DFT results

When Nb8Pd (No. 69) is calculated with HISS, the DOS near EF (about ±0.2 eV) is 0.767 states/eV per atom.
When Ta6Pd7 (R-3m) (on the lattice of Ta6Ni7) is calculated with r²SCAN, the avg. NN distance rNN is 2.513 Å and the d_avg (Pd site to first-shell neighbours) is 2.620 Å.
When CuZrP2 (P4/nmm) is calculated with r²SCAN, the mean atomic volume is 15 Å3/atom.
We ran HSE06 on YIrAgAl5 (C2/m) (+1% uniaxial strain along [010]) and found that its mean atomic volume is 18 Å3/atom.